| crystal | space group | method | result |
|---|---|---|---|
| YZr2 | Cmcm | r2SCAN | average Bader charge of Y 0.94 e; average Bader charge of Zr -0.47 e |
| Tl3CaPu2Te6 | C2/m | r2SCAN+rVV10 | magnetic moment per atom 0.00 μB/atom |
| Mg2RhIr2Zn5 | P4/mbm | r2SCAN | ε″ (interband, 0.5 eV) 88; ε″ (interband, 0.75 eV) 40; ε″ (interband, 1 eV) 21; ε″ (interband, 1.25 eV) 15; ε″ (interband, 1.5 eV) 16; ε″ (interband, 2 eV) 13 |
| Cs2AgPbF6 | Fm-3m | r2SCAN | V/N 19.6 Å3/atom |
| Ca4CrN4 | P-1 | r2SCAN | electron effective mass along an axis tilted 30 degrees from [1−1−1] 0.64 m_0; electron effective mass m* along a direction tilted 29° from the reciprocal axis b* 1.2 m_0; electron effective mass along an axis tilted 4 degrees from [101] 3.4 m_0 |
| Ra3Ti3O8 | P-1 | HSE06 | theoretical bandgap energy 0.65 eV |
| La2Ni4SnAs3 | P-4m2 | r2SCAN | La 5d PDOS at EF (states/eV/La atom) 0.46; La 4f PDOS at EF (states/eV/La atom) 0.097; Ni 3d PDOS at EF (states/eV/Ni atom) 0.65; Sn 5s PDOS at EF (states/eV/Sn atom) 0.086; Sn 5p PDOS at EF (states/eV/Sn atom) 0.28; As 4s PDOS at EF (states/eV/As atom) 0.035 |
| Li3BiBr6 | C2 | r2SCAN with spin–orbit coupling | r²SCAN bandgap including SOC 2.69 eV |
| Cs2B6H6 | Fm-3m | r2SCAN | electron effective mass mn* (density of states) 1.4 m_0; effective density of states in the conduction band at 300 K 4.4e+19 cm^-3; energy separation to the next conduction band 0.84 eV; hole effective mass 7.1 m_0; hole DOS effective mass 11 m_0; effective density of states for holes at T = 300 K 9.8e+20 cm^-3 |
| NiCr2S4 | C2/m | r2SCAN shifted to the HSE06 gap | theoretical absorption onset relative to the band gap 0.07 eV; photon energy at which the direct absorption coefficient reaches 10 μm⁻¹ 1.71 eV; α_dir(589 nm) 25 per μm; ideal PCE at 0.5 μm absorber thickness (direct transitions only) 28.4 % |
| CaScNi4 | F-43m | r2SCAN | CIELAB lightness 82; color coordinate a* -5; CIELAB b* (+ yellow, − blue) 7; CIELAB chroma 8 |
| RbAuTe | P63/mmc | r2SCAN+rVV10 | Pugh ratio (K/G) 1.91; longitudinal sound velocity 2.88 km s⁻¹; speed of sound (transverse waves) 1.60 km s⁻¹; average sound speed v_avg 1.78 km s⁻¹; Debye temperature θD 166 K; minimal lattice thermal conductivity (k_min) 0.33 W m-1 K-1 |
| Ag3Ni3PdO8 | C2/m | r2SCAN+U | ρ × λ (worst axis) 97.5 ×10⁻¹⁶ Ω m²; spin polarization P of the electric current -45 % |
| C10H12ClN3O3S | Cc | r2SCAN+rVV10 | average Bader charge of C 0.16 e; average Bader charge of H 0.23 e; average Bader charge of O -1.18 e; average Bader charge of N -1.09 e; average Bader charge of S 3.17 e; average Bader charge of Cl -0.75 e |
| SrYAgSn | F-43m | r2SCAN | E_f -0.52 eV atom⁻¹ |
| Ti3Ta | Cmcm | r2SCAN | mean imaginary part of the interband dielectric function from 800 to 2500 nm 33 |